a freestanding Hf0.5Zr0.5O2 membrane with (100) faces and 8 cation layers, derived from the tetragonal P42/nmc polymorph (indexed using lattice parameters 3.6, 3.6 and 5.2 Å, alternating planes of hafnium and zirconium, uptake of 1 HF per 37 Å² cell on each face) was studied in r2SCAN+rVV10 (remark: not checked against measurements; it may have no barrier to the lower form; only metastable), where its percentage change from bulk in the separation of cation layers 1 and 2 (labelled from the surface inwards, mean of upper and lower faces) equals -18.6 %, its percentage change from bulk in the separation of cation layers 2 and 3 (labelled from the surface inwards, mean of upper and lower faces) equals 13.7 %, its percentage change from bulk in the separation of cation layers 3 and 4 (labelled from the surface inwards, mean of upper and lower faces) equals -7.9 % and its percentage change from bulk in the separation of cation layers 4 and 5 (labelled from the surface inwards, mean of upper and lower faces) equals 7.4 %.